Simulation summary

Compound; Space group; Method; Remark; Average first-shell bond length around the O site [Å]
Ag2SiO3; P21/c; PBEsol; -; 1.660
FrNa2AsO4; I-42m; r2SCAN; doubtful: two programs disagree under PBEsol; 1.702